Simulation summary

When Zn<sub>7</sub>P in Fm-3m, No. 225 is calculated with BLYP, the electronic DOS in a window of about ±0.2 eV centered on the Fermi energy is 0.347 states/eV per atom.
We ran HSEsol on NiPdSi<sub>2</sub> in Pmm2, No. 25 and found that its electronic DOS in a window of about ±0.2 eV centered on the Fermi energy is 0.210 states/eV per atom and its ⟨v<sub>F</sub>⟩ is 7.944 10⁵ m/s.
When InAg<sub>3</sub>Ba in I4mm, No. 107 is calculated with rev-vdW-DF2, the electronic DOS in a window of about ±0.2 eV centered on the Fermi energy is 0.472 states/eV per atom.
When Al<sub>2</sub>LuSi<sub>2</sub> in P-3m1, No. 164 (+1.6% biaxial strain parallel to (0001)) is calculated with mBEEF, the electronic DOS in a window of about ±0.2 eV centered on the Fermi energy is 0.265 states/eV per atom, the E<sub>strained</sub> − E<sub>unstrained</sub> is 7.367 meV/atom and the average in-plane stress (σ<sub>xx</sub> + σ<sub>yy</sub>)/2 (tensile > 0) is 4.445 GPa.
When ZnRuZr<sub>2</sub> in P4/mmm, No. 123 is calculated with HSE06, the electronic DOS in a window of about ±0.2 eV centered on the Fermi energy is 0.245 states/eV per atom.
We ran WC on AuAgPt<sub>2</sub> in P2/m, No. 10 (+1% biaxial strain parallel to (001)) and found that its electronic DOS in a window of about ±0.2 eV centered on the Fermi energy is 0.540 states/eV per atom and its ⟨v<sub>F</sub>⟩ is 5.738 10⁵ m/s.
When NiCuBa<sub>2</sub>Ge<sub>6</sub> in Amm2, No. 38 (external pressure of 4 GPa) is calculated with LDA, the electronic DOS in a window of about ±0.2 eV centered on the Fermi energy is 0.322 states/eV per atom.
When Ir<sub>2</sub>SrB<sub>2</sub> in Fddd, No. 70 is calculated with HSE06, the electronic DOS in a window of about ±0.2 eV centered on the Fermi energy is 0.111 states/eV per atom.
When MoWN in P2/m, No. 10 is calculated with mBEEF, the electronic DOS in a window of about ±0.2 eV centered on the Fermi energy is 0.540 states/eV per atom.
When AlNiGe in F-43m, No. 216 (external pressure of 4 GPa) is calculated with HSE06, the electronic DOS in a window of about ±0.2 eV centered on the Fermi energy is 0.265 states/eV per atom and the ⟨v<sub>F</sub>⟩ is 11.34 10⁵ m/s.
We ran HSE12s on MoW<sub>2</sub>TaP<sub>4</sub> in Amm2, No. 38 and found that its electronic DOS in a window of about ±0.2 eV centered on the Fermi energy is 0.277 states/eV per atom.
When Sr2Ag2Al in Immm is calculated with r2SCAN+SOC, the electronic DOS in a window of about ±0.2 eV centered on the Fermi energy is 0.508 states/eV per atom.